[r²SCAN] Cl at the Σ13 (31-40)[0001] symmetric tilt grain boundary in hcp Ru, substituted for Ru where the boundary is most open, one solute atom per 0.83 nm² of grain boundary (remark: this method missed its lab check): segregation energy ΔE_seg from a bulk Ru substitutional site (negative if bound) = -1.68 eV
[HSE06//r²SCAN+rVV10] initially bare GaN(10-10), after adsorbing 8.1 Cl per nm², reaction 1/2 Cl2(g) → Cl(surface), 0.99 nm² cell (remark: not checked against measurements; a rebuilt layer, which a real surface needn't reach): average ΔE of reaction over the coverage range from zero to the present coverage = -1.43 eV, mean differential reaction energy over the coverage step from 6.1 per nm² to this coverage = -1.61 eV
[r²SCAN+rVV10] buckled-dimer Si0.5Ge0.5(100)p(2×2) surface without adsorbates, surface Si atom (bonded to 3 Ge, and to C of the adsorbate; 0.4 Å below the adsorbate-free surface's top heavy atom) beside reacted AlMe2(OiPr) (split into C4H10AlO (on Ge and Si) and CH3 (on Si)), areal coverage of 0.82 per square nanometer (remark: one random arrangement of the alloy; other products may be lower): smallest bond length d(Si–Ge) = 2.39 angstrom, largest bond length d(Si–Ge) = 2.45 angstrom, distance from surface Si to the bonded C atom of the adsorbate = 1.89 angstrom
[HSE] θ-aluminum oxide (space group C2/m, monoclinic), Mg_{Al}–N_{O} center, lowest formation energy configuration for each q (remark: the pair may not be bound; the supercell may bias an open shell's anisotropy; not checked against measurements): lowest principal value of the elastic dipole tensor for q = -1, E_F = E_VBM (positive = expansive) = 6.5 eV, P_2 (principal elastic dipole components ordered P_1 ≤ P_2 ≤ P_3, positive = expansive), q = -1, E_F = E_VBM = 9.7 eV, largest principal elastic dipole component, q = -1, Fermi level referenced to and set at the VBM (positive sign for lattice dilation) = 13.3 eV